Computed values

magnesium manganese selenide Mg4MnSe5 (space group Cm) by r²SCAN+rVV10 and HSE06 (remark: signs depend on the cell's orientation) → e31 component of the piezoelectric stress tensor 0.09 C/m², e32 component of the piezoelectric stress tensor -0.19 C/m², e33 component of the piezoelectric stress tensor 0.11 C/m², e35 component of the piezoelectric stress tensor -0.14 C/m²
copper zinc chromium selenide Cu3ZnCr8Se16 (space group R3m), 600 K by r²SCAN → median free path of the heat carriers 44 nm, median group velocity of heat-carrying phonons 2.3 km s⁻¹, median phonon lifetime (heat-carrying modes) 15 ps